unsupported (110) nanosheet comprising 6 cationic layers of t-ZrO2 (P42/nmc), indexing cell 3.6 × 3.6 × 5.2 Å, biaxial strain: -1.5%, adsorbates: none
functional: HSE06 on r²SCAN+rVV10 geometries
remark: not checked against measurements; it may have no barrier to the lower form; only metastable; the k-mesh can miss a band edge
electron affinity from the bulk CBM, averaged over both surfaces: 3.30 eV

Al3O3N (amorphous), reaction Al-N + H2O → Al-OH + H-N of one molecule with one Al-N bond, at one 1.87 Å bond picked for a low transition state, with the attacked Al bonded to 3 O and 1 N, and the leaving N to 4 Al at angles of 87°, 116° and 129° to the bond, at the transition state
functional: r²SCAN+rVV10
remark: a learned potential made the glass; other bonds change too; the attacked bond doesn't fully break
d(Al–N) between the attacked and leaving atoms: 1.94 Å
distance between the attacked Al and the O of the molecule: 2.64 Å
O(molecule)–H(transferred) distance: 1.40 Å
d(N_leaving–H_transferred): 1.15 Å

a-Si3N4 with an areal density of 4.3 per nm² for NH2 and 4.3 per nm² for NH, reaction N-H* + MoO2Cl2 → N-MoO2Cl* + HCl at a full inhibitor layer of butylamine (bound by BuNH2 → C4H11N*; 1.7 per nm²), lateral cell area 1.16 nm², under 10 Pa of gas
functional: transition-state theory on rev-vdW-DF2//r²SCAN+rVV10
remark: not checked against measurements; an unconfirmed saddle; its edge-sharing tetrahedra may be unusually reactive; one patch of a glass that a learned potential made; the slab has a lower form; with estimated vibrations
log10 k_fwd (k_fwd in s⁻¹, adsorbed reactant) at 400 °C: 8.8

isolated Ca atom on free-standing monolayer h-BN with a tetravacancy (one N and its 3 neighbours removed) whose 6 rim sites are occupied by O, in its adsorbed configuration
functional: r²SCAN+rVV10
remark: this method missed its lab check
distance from the sheet's mid-plane: 0.00 Å

one N atom replacing one O atom in a-Ga2O3, O site, pre-defect bonds to Ga of 1.82/1.91/1.95 Å, E_F = E_C, vs. ½N2 and ½O2
functional: HSE
remark: a learned potential made the glass; not checked against measurements, and a related check on crystals missed; a single hole may be bound too weakly; one site in one model
energy of formation for charge state 0: 4.90 eV

antipolar orthorhombic (Pbca) Hf0.5Zr0.5O2 with Sc on 6.25% of the cation sites and F on 3.12% of the anion sites, stress-free, one quasi-random Hf15Zr15Sc2O62F2 cell
functional: r²SCAN+rVV10
remark: not checked against measurements
shortest cell edge in the pseudocubic setting: 5.011 Å
intermediate-length cell edge in the pseudocubic setting: 5.071 Å
maximum pseudocubic lattice parameter: 5.236 Å

bare monoclinic-phase HfO2 (-111) substrate, surface Hf atom (bonded to 5 O, and to F of the adsorbate; 1.2 Å below the adsorbate-free surface's top heavy atom) beside reacted WF6 (split into F5W (on Hf and O) and F (on Hf)), areal coverage of 0.76 per square nanometer
functional: r²SCAN on r²SCAN+rVV10 geometries
remark: other products may be lower
ground-state q_Bader(Hf): 2.63 e
Bader charge of Hf with the core hole (hole charge included): 2.77 e

B substituting for Si at the Σ5 (310)[001] symmetric tilt grain boundary in fluorite NiSi2, areal solute density 1/0.92 nm⁻²
functional: r²SCAN
remark: not checked against measurements; the fracture surfaces are metastable; the cut leaves faces that lie above the crystal's plain ones
free-surface minus interface segregation energy per solute atom (Rice-Wang, negative = embrittling), with the most stable site on either fracture surface: 0.00 eV
W_sep(segregated) − W_sep(clean), solute at the lowest-energy site on either fracture surface: 0.00 J/m^2
surface segregation energy from a substitutional site in bulk NiSi2, solute at its most stable site on either fracture surface (negative if bound): -0.98 eV

tetragonal polymorph of Hf0.5Zr0.5O2 (P42/nmc) with cerium replacing 6.25% of the host cations, epitaxial constraint: polar phase (111), biaxial strain +1%, orientation of lowest energy for this phase, 1 SQS, Hf15Zr15Ce2O64
functional: r²SCAN+rVV10
remark: not checked against measurements
shortest cell edge in the pseudocubic setting: 5.100 Å
intermediate-length cell edge in the pseudocubic setting: 5.105 Å
maximum pseudocubic lattice parameter: 5.231 Å

free-standing rock-salt (Fm-3m) MgO(110) slab with 3 cation layers, pristine surface
functional: HSE06 on r²SCAN+rVV10 geometries
remark: not checked against measurements; the k-mesh can miss a band edge
IP (average of both sides): 5.24 eV
average electron affinity (EA) of the top and bottom surfaces: 2.55 eV
calculated band gap E_g (counting any surface states): 2.68 eV

amorphous InGaZnO4 (cooled at 270 K/ps), In atom (with a share of the trapped electrons; neighbours O at 2.07, 2.09 and 2.26 Å; nearest metal Ga at 2.63 Å; 3.97 Å from the defect) at interstitial H (charge -1; as a hydroxyl; nearest metals Ga at 2.2 Å, Ga at 2.3 Å, Ga at 2.6 Å, Zn at 2.7 Å and Ga at 2.8 Å)
functional: r²SCAN
remark: such values missed their lab check, which had only other elements; a learned potential made the glass; metals trap two of the electrons, and in HSE06 such forms are almost never as stable as charge +1; includes a lasting rearrangement of the glass; the sign means little, as η is near 1
¹¹⁵In NQCC (C_Q): 416 MHz
EFG asymmetry parameter η: 0.92

ZrCd (P4/nmm), crystal structure from r2SCAN
functional: r²SCAN+SOC + Boltzmann transport with a constant mean free path
remark: not checked against measurements
three-axis average of the transverse orbital MR at a field-mean free path product of 100 T nm: 1.2 %
three-axis average of the transverse orbital MR at a field-mean free path product of 1000 T nm: 45 %
three-axis-averaged longitudinal orbital magnetoresistance at Bλ = 100 T·nm: 0.65 %
three-axis-averaged longitudinal orbital magnetoresistance at Bλ = 1000 T·nm: 17 %

CuSe (cupric selenide) (Cmcm), r2SCAN-relaxed structure, a < b < c
functional: HSE
ρ₀λ product along a (constant mean free path approximation): 16.2 ×10⁻¹⁶ Ω m²
resistivity–mean free path product for transport along b, constant-λ approximation: 18.7 ×10⁻¹⁶ Ω m²
ρλ along the c axis at constant λ: 129 ×10⁻¹⁶ Ω m²
resistivity scaling figure of merit ρλ (constant-λ approximation, from orientation-averaged σ): 24.4 ×10⁻¹⁶ Ω m²

4H-carborundum, complex formed by B incorporated on the Si sublattice and F incorporated on the C sublattice (B(Si)–F(C)), 4H polytype, charge +2, Cs symmetry, local vibrational mode: the highest of 2, mostly of atoms other than the defect's B and F, in a phonon gap
functional: r²SCAN
remark: its lab check passed, but had no case like this
harmonic vibrational wavenumber: 699 cm^-1
harmonic wavenumber ν̃ after ¹¹B → ¹⁰B isotope substitution of the defect boron atom: 700 cm^-1

aqueous conversion of [Ru(C4H5O6)(H2O)4]²⁺ (octahedral, doublet, ligand bound by 1 alcohol O and 1 carboxyl O, protonated at alcohol O and carboxyl O ×2) to [Ru(C4H5O6)(H2O)4]²⁺ (octahedral, doublet, ligand bound by 1 alcohol OH and 1 carboxyl O, protonated at alcohol O, carboxyl O and coordinated alcohol O), ligand, in any protonation state: L-tartrate
functional: LC-ωPBE-D3(BJ)/SMD//B3LYP-D4 with no outer waters
remark: not checked against measurements
change in standard Gibbs free energy at 25 °C: 4.0 kJ mol⁻¹

O2 adsorbed on amorphous SiO2 with 4.1 OH per nm², coverage 0.69 per nm², intact
functional: r²SCAN+rVV10
remark: one small patch, and a learned potential made the glass; the surface is metastable, as it has a lower form
Q_Bader(adsorbate), net: -0.01 e
ΔE_vac on adsorption: 0.00 eV
adsorbate magnetic moment, Hirshfeld spin analysis, magnitude: 1.98 Bohr magnetons

gas-phase dissociative ionization e⁻ + MoCp2H → MoCp2 + H⁺ + 2 e⁻
functional: B2GP-PLYP-D3(BJ)//ωB97X-D3(BJ)
remark: not checked against measurements
thermodynamic energy threshold E_thr at 0 K: 16.30 eV

polar orthorhombic (Pca21) Hf0.5Zr0.5O2 with Sc on 6.25% of the cation sites and compensating vacancies on 1.56% of the O sites, clamped to the polar phase's (111) plane at -2% biaxial strain, in its own lowest orientation, one quasi-random Hf15Zr15Sc2O63 cell
functional: GGA-PBEsol
remark: not checked against measurements
shortest cell edge in the pseudocubic setting: 5.005 Å
intermediate-length cell edge in the pseudocubic setting: 5.037 Å
maximum pseudocubic lattice parameter: 5.184 Å

Si(001)-(2×1):H, reaction SiH3(g) + H* → SiH4(g) (abstraction by a radical) at a surface Si atom, cell cross-section 2.36 nm² parallel to the surface
functional: r²SCAN+rVV10
ZPE shift of the forward reaction barrier, from the adsorbed state: -0.05 eV
difference in zero-point energy between the transition state and the separated reactants: -0.01 eV
zero-point energy correction to the adsorption energy before reaction: 0.04 eV
zero-point correction to ΔE_rxn, from the separated reactants to the separated products: 0.06 eV

Nb at the Mo(110)/TaN(0001) coincidence interface with Ta-terminated WC-type TaN, one solute per 1.05 nm² of interface, lattice-matched at 15:14 surface cells with a 0.4° twist, mismatch strain of 1.4% and -0.7% taken up by TaN
functional: r²SCAN
remark: not checked against measurements; an idealized interface, with no sites tried inside the TaN; the host has moments that may be an artifact
solute segregation energy to the free TaN fracture surface relative to a substitutional site in bulk Mo (negative if bound): 0.86 eV

neutral Cl atom interacting with a neutral As atom in vacuum, energies in the center-of-mass system, collision at zero impact parameter, lowest state found
functional: scalar-relativistic MP2
remark: not checked against measurements
classical turning point at 1000 eV: 0.517 Å

metathesis reaction WCl6 + AlH(CH3)2 → WHCl5 + Al(CH3)2Cl in the gas phase
functional: r²SCAN-D4//ωB97X-D3(BJ)
remark: not checked against measurements
ΔH‡(298 K) relative to separated reactants on the singlet surface: 17.2 kJ mol⁻¹

Ru(10-15): CCHCHC* → 2 CHC*
functional: optB88-vdW//rev-vdW-DF2
remark: not checked against measurements
surface reaction energy ΔE, each adsorbate in its own cell: -0.54 eV

gas-phase dissociative ionization e⁻ + AlH2(OtBu) → AlH2 + OtBu⁺ (rearranged) + 2 e⁻
functional: PBE0-D3(BJ)//ωB97X-D3(BJ)
remark: not checked against measurements
thermodynamic energy threshold E_thr at 0 K: 10.64 eV